At the r2SCAN+rVV10 level, monoclinic NiIn2Sb3 (space group P2, No. 3) shows a formation energy of -0.18 eV per atom.
At the r2SCAN+rVV10 level, monoclinic Ti2AuZnSb3 (space group P2_1/m, No. 11) shows a formation energy of -0.37 eV per atom.